Crystal	Symmetry	Case	Theory	Remark	Result
F diffusion along the coincidence interface of Cu(111) with N-terminated WC-type TaN(0001)	-	matched at 4:3 surface cells, rotated by 30°, TaN strained by -0.6% and -0.6%	GGA-PBEsol	the same calculation in r2SCAN missed its lab check; an idealized interface	migration energy of the F–vacancy pair on Cu sites along [-101] 0.48 eV; migration energy of the F–vacancy pair on Cu sites along [1-21] 0.48 eV
surface reaction SiHCH3_ads → CH3_ads + SiH_ads on Mo5Si3(110), Si termination	-	-	r²SCAN+rVV10//rev-vdW-DF2	the same calculation in rev-vdW-DF2 missed its lab check	activation energy (E_a) relative to the adsorbed reactant state 1.56 eV
amorphous Ga-Zn oxide (Ga:Zn = 2:1)	-	O atom (bonded to 1 Ga and 2 Zn; 3.23 Å from the defect) at interstitial H (charge -1; as a hydroxyl; nearest metals Ga at 2.4 Å, Ga at 2.5 Å, Ga at 2.6 Å, Ga at 2.8 Å and Zn at 3.0 Å)	r²SCAN	not checked against measurements; a learned potential made the glass; metals trap two of the electrons; includes a lasting rearrangement of the glass; without the cell's charged background, about 0.2 eV higher per unit of positive charge; with the core hole its sign may differ	initial-state O 1s core-level shift (CLS) from the mean O binding energy in the defect-free film -1.33 eV; initial-state contribution to the O 1s binding energy shift, referenced to the same atom with no defect present 0.05 eV
a Si dangling bond (backed by two O and one Si) with added S near the interface of SiO2 on Si(110)	-	1.4 Å into the amorphous SiO2 from interface 1	HISS	one site in one model; shallow levels aren't counted; a lower structure may be missing; the passivant also bonds to other atoms	most stable defect charge state with the Fermi energy at the top of the silicon valence band 1 e; stable charge state at the Si CBM -1 e
Q³ α-cristobalite SiO2(101) surface (4.9 SiOH nm⁻²)	-	band of the bend of CH bonded to two C and Ru (the 3rd highest in wavenumber of 3 such; 5 modes per cell) at the reacting site before the step O-Ru(EtCp)* + N2H4 → O-Ru(NHNH2)* + EtCpH (earlier: Ru(EtCp)(dmpd) binds at O-H and loses dmpd as Hdmpd; dmpd = 2,4-dimethylpentadienyl), supercell cross-section 1.6 nm²	GGA-PBEsol	not checked against measurements; another conformer than in r2SCAN+rVV10; rough, from few k-points	IR band intensity per simulation cell (sum over both field directions parallel to the surface) 170 km/mol
an O vacancy near the interface of HfO2/SiO2 on Si(001)	-	0.4 Å into the amorphous SiO2 from interface 3, the second interface of SiO2 with HfO2, at a site bonded to 2 Hf + 1 Si	r²SCAN	one site in one model; one charge is only metastable; the same calculation in HSE06 missed its lab check	(+1/0) charge transition level above the Si VBM -1.63 eV
HfO2(-111) (monoclinic, chlorinated surface, 9.2 Cl/nm²)	-	ligand transfer Cl* + Si(CH3)3(NMe2) → NMe2* + SiCl(CH3)3, which hands NMe2 to a top Hf atom (originally bonded to 4 O and 3 Cl), 1.31 nm^2 surface supercell	r²SCAN+rVV10	not checked against measurements; a far lower form of the product probably exists; includes the strain of a crowded layer	reaction energy to the adsorbed products, referenced to the separated reactants, excluding desorption 1.02 eV
C	Fd-3m, No. 227	zinc at a substitutional site (Zn_C), charge 0, spin 1, about C2v symmetry, nucleus: C with 3 C at 1.49 to 1.50 Å and 1 Zn at 1.84 Å, with the most spin, mean of 2 alike	r²SCAN on HSE06 geometries	-	site spin magnetisation (Voronoi-cell integration) 0.392 electrons
surface reaction CCC_ads → C2_ads + C_ads at the Al/Ru-terminated (110) surface of RuAl	-	-	rev-vdW-DF2	not checked against measurements	ΔE of reaction with adsorbates at infinite separation -0.30 eV
polar orthorhombic (Pca21) HfO2 with N on 3.12% of the anion sites and F on 3.12% of the anion sites	-	stress-free, Hf32O60N2F2 cell, uniform polarization reversal with oxygen crossing the cation planes, through Pbcm	LDA	the same calculation in r2SCAN+rVV10 missed its lab check; real films switch at far lower fields	intrinsic coercive field from the maximum slope of the switching path, forward 21.1 MV/cm; backward-switching intrinsic E_c, from the steepest gradient of the energy–polarization path 20.9 MV/cm
gas-phase dissociative ionization e⁻ + PtCpMe3 → PtMe3 + Cp⁺ + 2 e⁻	-	-	ωB97M-V//ωB97X-D3(BJ)	not checked against measurements	E_th (thermochemical, 0 K) 11.56 eV
InAs	F-43m	under a constant hydrostatic pressure of 8 GPa, in tension along [100], other stresses relaxed, stress and strain counted from the hydrostatic state	r²SCAN	on a k-mesh that may miss the band edges	calculated E_gap (tensile strain = 0%) 0.66 eV; calculated E_gap (tensile strain = 1%) 0.62 eV; calculated E_gap (tensile strain = 2.5%) 0.56 eV; calculated E_gap (tensile strain = 5%) 0.45 eV; calculated E_gap (tensile strain = 7.5%) 0.32 eV; calculated E_gap (tensile strain = 10%) 0.16 eV
(2×1)-reconstructed Si0.5Ge0.5(100) surface with each dimer atom capped by a single Cl	-	band of the Si-Cl stretch of Cl bonded to Si (4 modes per cell), supercell cross-section 1.2 nm²	r²SCAN+rVV10	one random arrangement of the alloy	average bond length for the stretching mode 2.044 Å; Cartesian interatomic force constant along the bond 15.8 eV/Å²
monoclinic (P21/c) HfO2 with Sc on 6.25% of the cation sites and compensating vacancies on 1.56% of the O sites	-	clamped to the polar phase's (111) plane at -3% biaxial strain, in its own lowest orientation, one quasi-random Hf30Sc2O63 cell	r²SCAN+rVV10	not checked against measurements; the monoclinic phase is strongly distorted	total energy difference with respect to the Pca2_1 ferroelectric film -12.3 meV per formula unit
(Ca, Hf) co-substituted perovskite SrTiO3 (1 Ca on Sr sites and 1 Hf on Ti sites per 8 formula units)	-	P1, one SQS, σ_ij = 0, pseudocubic frame with a ≤ b ≤ c	LDA	not checked against measurements	a-axis length 3.866 Å; lattice parameter b 3.871 Å; c 3.875 Å; V_cell/Z 57.98 Å^3
rhombohedral Bi2Te3	R-3m	Ru on Bi's site, with the pure elements as reservoirs	HSE06	a hybrid suits this metal reservoir poorly; not checked against measurements	formation energy for E_F in the middle of the band gap 0.72 eV; ground-state defect charge for E_F − E_V = E_g/2 -1 e; energy of formation for net charge 0 with the electron chemical potential at the VBM 0.83 eV; energy of formation for net charge -1 with the electron chemical potential at the VBM 1.15 eV